DFT results

transition-state theory on r2SCAN+rVV10 predicts that the reaction MoCl5 → MoCl4* + Cl* at a full inhibitor layer of butanethiol (bound by BuSH + OH* → C4H9S* + H2O; 4.1 per nm²), less one molecule per cell, on amorphous WO3 with 4.1 OH per nm² (a model of tungsten's native oxide) (1.46 nm² cell, gas at 10 Pa) (remark: not checked against measurements; a product has no bond to the surface, and might desorb; from a constrained structure, not a true saddle; one patch of a glass that a learned potential made; the product can fall back, so it assumes a further step that takes 1 s; with estimated vibrations) has a log10 of the net rate per site in s⁻¹, ignoring competing reactions (250 °C) of -3.1, a log10 of the net rate per site in s⁻¹, ignoring competing reactions (400 °C) of -5.0 and a log10 of the net rate per site in s⁻¹, ignoring competing reactions (550 °C) of -6.5. transition-state theory on optB88-vdW//r2SCAN+rVV10 gives the reaction Ru(tmm)(CO)3 → Ru(CO)3* + tmm* (Ru(tmm)(CO)3 = tricarbonyl(trimethylenemethane)ruthenium) at a full inhibitor layer of benzotriazole (bound by benzotriazole → C6H4N3* + ½ H2; 4.7 per nm²) on clean Cu(111) (A = 1.48 nm², P = 10 Pa) (remark: not checked against measurements; a surface atom is drawn up, over an unknown barrier; from a constrained structure, not a true saddle; its electronic state is in doubt; the final products' energy is unknown; with estimated vibrations) a log10 of the net rate per site in s⁻¹, ignoring competing reactions (150 °C) of -36.1, a log10 of the net rate per site in s⁻¹, ignoring competing reactions (250 °C) of -29.3 and a log10 of the net rate per site in s⁻¹, ignoring competing reactions (350 °C) of -24.6. transition-state theory on rev-vdW-DF2//r2SCAN+rVV10 predicts that the reaction MoCl5 → MoCl4* + Cl* at a full inhibitor layer of butyl(dimethylamino)dimethylsilane (bound by SiMe2(nBu)(NMe2) → SiC8H20N* + ½ H2; 2.0 per nm²), less one molecule per cell, on clean W(110) (A = 1.48 nm², P = 10 Pa) (remark: not checked against measurements; from a constrained structure, not a true saddle; its electronic state is in doubt; other bonds change too; the product can fall back, so it assumes a further step that takes 1 s; with estimated vibrations) has a log10 of the net rate per site in s⁻¹, ignoring competing reactions (250 °C) of 1.8, a log10 of the net rate per site in s⁻¹, ignoring competing reactions (400 °C) of 1.6 and a log10 of the net rate per site in s⁻¹, ignoring competing reactions (550 °C) of 1.5. transition-state theory on HSE06-D3(BJ)//r2SCAN+rVV10 gives the reaction MoF6 → MoF5* + F* (opening one of the surface's Si-N bonds) on amorphous Si3N4 film surface with NH2 and NH site densities of 4.3 and 4.3 nm⁻², respectively (A = 1.16 nm², P = 10 Pa) (remark: r2SCAN+rVV10 missed its lab check on sticking probabilities; its edge-sharing tetrahedra may be unusually reactive; one patch of a glass that a learned potential made; the product can fall back, so it assumes a further step that takes 1 s; the slab has a lower form; with estimated vibrations) a log10 of the net rate per site in s⁻¹, ignoring competing reactions (150 °C) of 4.2, a log10 of the net rate per site in s⁻¹, ignoring competing reactions (250 °C) of 3.5, a log10 of the net rate per site in s⁻¹, ignoring competing reactions (350 °C) of 1.1 and a log10 of the net rate per site in s⁻¹, ignoring competing reactions (450 °C) of -0.9. transition-state theory on optB88-vdW//r2SCAN+rVV10 gives the reaction MoCl5 → MoCl4* + Cl* at a full inhibitor layer of tris(dimethylamino)(methyl)silane (bound by SiMe(NMe2)3 → SiC5H15N2* + C2H6N*; 1.3 per nm²), less one molecule per cell, on bare Mo(110) (1.54 nm² cell, gas at 10 Pa) (remark: not checked against measurements; an upper limit; its electronic state is in doubt; other bonds change too; with estimated vibrations) a log10 of the net rate per site in s⁻¹, ignoring competing reactions (250 °C) of 4.1, a log10 of the net rate per site in s⁻¹, ignoring competing reactions (400 °C) of 4.1 and a log10 of the net rate per site in s⁻¹, ignoring competing reactions (550 °C) of 4.0. transition-state theory on ωB97M-V//r2SCAN+rVV10 gives the reaction O-H* + CCTBA → O-Co2(CO)6(C6H10·H)* (CCTBA = dicobalt hexacarbonyl tert-butylacetylene) on amorphous SiO2 with 4.1 OH per 100 Å² of surface (A = 1.45 nm², P = 10 Pa) (remark: r2SCAN+rVV10 missed its lab check on sticking probabilities; its electronic state is in doubt; one patch of a glass that a learned potential made; the adsorbed and transition states count from slightly different forms of the surface; the product can fall back, so it assumes a further step that takes 1 s; the reference surface relaxed to a lower form; the slab has a lower form; with estimated vibrations) a log10 of the net rate per site in s⁻¹, ignoring competing reactions (150 °C) of -8.9, a log10 of the net rate per site in s⁻¹, ignoring competing reactions (250 °C) of -10.3, a log10 of the net rate per site in s⁻¹, ignoring competing reactions (350 °C) of -11.3 and a log10 of the net rate per site in s⁻¹, ignoring competing reactions (450 °C) of -12.0. transition-state theory on optB88-vdW//r2SCAN+rVV10 predicts that the reaction O-H* + RuCp2 → O-Ru(C5H5)* + CpH (RuCp2 = bis(cyclopentadienyl)ruthenium) on hydroxylated monoclinic ZrO2 (-111) surface with a bridging OH density of 4.5 nm⁻² (A = 1.33 nm², P = 10 Pa) (remark: r2SCAN+rVV10 missed its lab check on sticking probabilities; an upper limit) has a log10 of the net rate per site in s⁻¹, ignoring competing reactions (150 °C) of -11.7, a log10 of the net rate per site in s⁻¹, ignoring competing reactions (250 °C) of -9.6, a log10 of the net rate per site in s⁻¹, ignoring competing reactions (350 °C) of -8.1 and a log10 of the net rate per site in s⁻¹, ignoring competing reactions (450 °C) of -7.0. transition-state theory on ωB97M-V//r2SCAN+rVV10 gives the reaction SiMe3(NMe2) → SiC5H15N(H)* (in which the surface's O-H bond parts, with what it took from the surface in brackets; SiMe3(NMe2) = (dimethylamino)trimethylsilane) on amorphous Ta2O5 with 4.7 OH per 100 Å² of surface (A = 1.27 nm², P = 10 Pa) (remark: r2SCAN+rVV10 missed its lab check on sticking probabilities; no saddle was found; one patch of a glass that a learned potential made; the product can fall back, so it assumes a further step that takes 1 s; the slab has a lower form) a log10 of the net rate per site in s⁻¹, ignoring competing reactions (150 °C) of 1.0, a log10 of the net rate per site in s⁻¹, ignoring competing reactions (250 °C) of -1.9, a log10 of the net rate per site in s⁻¹, ignoring competing reactions (350 °C) of -3.9 and a log10 of the net rate per site in s⁻¹, ignoring competing reactions (450 °C) of -5.3. transition-state theory on rev-vdW-DF2//r2SCAN+rVV10 predicts that the reaction C4H7O2* → C4H7O* + O* at a full inhibitor layer of butanoic acid (bound by nPrCOOH → C4H7O2* + ½ H2; 6.3 per nm²) on clean Ru(0001) (1.57 nm² periodic slab model) (remark: r2SCAN+rVV10 missed its lab check on layers' densities and losses; faster ways of decomposing weren't searched; the product can fall back, so it assumes a further step that takes 1 s; the products may lie far above their lowest places) has a log10 of the net rate per site in s⁻¹, ignoring competing reactions (150 °C) of -11.5, a log10 of the net rate per site in s⁻¹, ignoring competing reactions (250 °C) of -9.3, a log10 of the net rate per site in s⁻¹, ignoring competing reactions (350 °C) of -7.8 and a log10 of the net rate per site in s⁻¹, ignoring competing reactions (450 °C) of -6.7. transition-state theory on rev-vdW-DF2//r2SCAN+rVV10 gives the reaction [C6H5N]H* + AlMe3 → [C6H5N]AlMe2* + CH4 (AlMe3 = trimethylaluminium) at a full inhibitor layer of aniline (bound by aniline + OH* → C6H6N* + H2O; 4.5 per nm²) on amorphous Al2O3 with 7.2 OH per nm² (1.11 nm² cell, gas at 10 Pa) (remark: not checked against measurements; one patch of a glass that a learned potential made; the slab has a lower form; with estimated vibrations) a log10 of the net rate per site in s⁻¹, ignoring competing reactions (150 °C) of -24.8, a log10 of the net rate per site in s⁻¹, ignoring competing reactions (250 °C) of -20.7 and a log10 of the net rate per site in s⁻¹, ignoring competing reactions (350 °C) of -18.0. transition-state theory on HSE06-D3(BJ)//r2SCAN+rVV10 gives the reaction O-H* + HfI4 → O-HfI3* + HI at a full inhibitor layer of butanethiol (bound by BuSH + OH* → C4H9S* + H2O; 3.3 per nm²), less one molecule per cell, on amorphous HfO2 with 6.7 OH per 100 Å² of surface (A = 1.19 nm², P = 10 Pa) (remark: not checked against measurements; an unconfirmed saddle; one patch of a glass that a learned potential made; the separated products may be too high; with estimated vibrations) a log10 of the net rate per site in s⁻¹, ignoring competing reactions (150 °C) of 1.0, a log10 of the net rate per site in s⁻¹, ignoring competing reactions (250 °C) of 3.5 and a log10 of the net rate per site in s⁻¹, ignoring competing reactions (350 °C) of 3.9. transition-state theory on r2SCAN+rVV10 gives the reaction O-H* + Ru(EtCp)2 → O-Ru(EtCp)* + EtCpH (Ru(EtCp)2 = bis(ethylcyclopentadienyl)ruthenium) at a full inhibitor layer of (dimethylamino)trimethylsilane (bound by SiMe3(NMe2) + H* → SiC3H9* + C2H7N; 3.4 per nm²), less one molecule per cell, on Si(100)-(2×1), with one OH and one H on each dimer, and every OH on the same side of the row (1.18 nm² cell, gas at 10 Pa) (remark: not checked against measurements; a higher saddle may lie on the way; a spectator ligand has slipped on or left its metal; an unconfirmed saddle; the separated products may be too high; with estimated vibrations) a log10 of the net rate per site in s⁻¹, ignoring competing reactions (150 °C) of -39.1, a log10 of the net rate per site in s⁻¹, ignoring competing reactions (250 °C) of -32.3 and a log10 of the net rate per site in s⁻¹, ignoring competing reactions (350 °C) of -27.6. transition-state theory on rev-vdW-DF2//r2SCAN+rVV10 gives the reaction Hf(NMe2)4 → C8H23HfN4* + H* (by C-H scission; Hf(NMe2)4 = tetrakis(dimethylamido)hafnium) at a full inhibitor layer of 3-hexyne (bound by hexyne → C6H9* + ½ H2; 3.0 per nm²), less one molecule per cell, on clean Pt(111) (A = 1.67 nm², P = 10 Pa) (remark: not checked against measurements; assumes that the H is carried off; with estimated vibrations) a log10 of the net rate per site in s⁻¹, ignoring competing reactions (150 °C) of -1.1, a log10 of the net rate per site in s⁻¹, ignoring competing reactions (250 °C) of -2.1 and a log10 of the net rate per site in s⁻¹, ignoring competing reactions (350 °C) of -2.7. transition-state theory on optB88-vdW//r2SCAN+rVV10 predicts that the reaction Ru(dmbd)(CO)3 → Ru(dmbd)(CO)2* + CO (Ru(dmbd)(CO)3 = tricarbonyl(2,3-dimethylbutadiene)ruthenium) on wurtzite-type CoO(0001) surface with a bridging OH coverage of 5.7 nm⁻² (model of the native oxide of Co) (A = 1.40 nm², P = 10 Pa) (remark: r2SCAN+rVV10 missed its lab check on sticking probabilities; a lower path may exist; this method nearly closes the oxide's gap) has a log10 of the net rate per site in s⁻¹, ignoring competing reactions (150 °C) of -6.0, a log10 of the net rate per site in s⁻¹, ignoring competing reactions (250 °C) of -5.2, a log10 of the net rate per site in s⁻¹, ignoring competing reactions (350 °C) of -4.7 and a log10 of the net rate per site in s⁻¹, ignoring competing reactions (450 °C) of -4.3. transition-state theory on optB88-vdW//r2SCAN+rVV10 gives the reaction [C6H6N]* + MoCl5 → Cl* + [C6H6N]MoCl4 at a full inhibitor layer of aniline (bound by aniline + OH* → C6H6N* + H2O; 2.7 per nm²), less one molecule per cell, on amorphous MoO3, OH coverage 4.1 nm⁻² (native MoOx model) (A = 1.46 nm², P = 10 Pa) (remark: not checked against measurements; a structure isn't fully relaxed; an inhibitor lifts off the surface, over an unknown barrier; from a constrained structure, not a true saddle; its electronic state is in doubt; one patch of a glass that a learned potential made; with estimated vibrations) a log10 of the net rate per site in s⁻¹, ignoring competing reactions (250 °C) of 0.5, a log10 of the net rate per site in s⁻¹, ignoring competing reactions (400 °C) of 3.7 and a log10 of the net rate per site in s⁻¹, ignoring competing reactions (550 °C) of 3.4. transition-state theory on r2SCAN+rVV10 gives the reaction C4H9S* + H2 → BuSH + H* at a full inhibitor layer of butanethiol (bound by BuSH → C4H9S* + ½ H2; 5.6 per nm²) on bare TiN(100) slab (A = 1.78 nm², P = 10 Pa) (remark: this method missed its lab check on layers' densities and losses; a higher saddle may lie on the way; an unconfirmed saddle; the loss may only thin the layer; with estimated vibrations) a log10 of the net rate per site in s⁻¹, ignoring competing reactions (150 °C) of -7.6, a log10 of the net rate per site in s⁻¹, ignoring competing reactions (250 °C) of -4.4, a log10 of the net rate per site in s⁻¹, ignoring competing reactions (350 °C) of -2.3 and a log10 of the net rate per site in s⁻¹, ignoring competing reactions (450 °C) of -1.1.